Simulation summary

| Crystal | Space group | Case | Functional | Remark | Result |
|---|---|---|---|---|---|
| HfZr2N(11-20) surface | R-3m, No. 166 | 4.8 Å thick film | HSE | - | theoretical energy gap 0.00 eV |
| ScAgSn | P63mc, No. 186 | Cd_Sn, substitution level 1/12 | WC | - | D(E) averaged from about 0.4 eV below to about 0.4 eV above EF 0.361 states/eV per atom |
| Ca2Ni2Ge | C2/c, No. 15 | - | GGA-PBEsol | - | bulk modulus 68 GPa |
| GaSH | P1 | - | SOGGA11-X | - | theoretical largest Eg near the Fermi energy 4.973 eV; theoretical E_LUMO − E_HOMO 4.973 eV |
| FeIr3 | Pm-3m, No. 221 | Ga_Fe, substitution level 1/8 | GGA-PBEsol | doubtful: differences from other cells or methods may come from unequal k-meshes, smearings or other settings | D(E) averaged from about 0.4 eV below to about 0.4 eV above EF 1.128 states/eV per atom; DOS spin polarization near EF 15.50 %; cell spin magnetic moment 10.18 μB; largest atomic spin magnetic moment 2.483 μB |
| TaZn3(10-10) surface | P63/mmc, No. 194 | 11.9 Å thick film | r2SCAN+SOC | doubtful: it includes the strain energy of another functional's geometry | E_surf 1.96 J m⁻² |
| La2AuCu2 | P4/mbm, No. 127 | Zn_Cu, substitution level 1/12 | HSE | - | D(E) averaged from about 0.4 eV below to about 0.4 eV above EF 0.651 states/eV per atom |
| In4Ga3Sb7 | R3, No. 146 | V_Ga⁰, 28-atom cell, μi = μi(pure element) | MACE-MPA-0+D3(BJ) (machine-learned potential) | - | defect formation enthalpy ΔHf 1.19 eV |
| alpha-magnesium sesquicarbide(100) surface | - | 7.9 Å thick film | HSE | - | valence band maximum below the vacuum level 4.95 eV |
| V3S4 | P63/m | Sn substituting for V, 1 in 12 | rMS-RPBEl | - | D(E) averaged from about 0.4 eV below to about 0.4 eV above EF 0.482 states/eV per atom |
| Cs3TlCd2Ti2O8 | P-4, No. 81 | - | LDA | doubtful: it includes the strain energy of another functional's geometry | formation energy referenced to the I-4 phases of Cs2CdTiO4 and Tl2CdTiO4 1.032 meV atom⁻¹ |
| HfNbS2Te2 | P2/m, No. 10 | two-dimensional (2D) nanosheet, 1-layer | r²SCAN | - | theoretical energy gap 0.00 eV |